compound & functional & near-Fermi-level density of states (DOS, window half-width ≈ 0.4 eV) [states/eV per atom] \\
\hline
rhombohedral CuLaO$_{3}$ & DFT (PBEsol) & 0.270 \\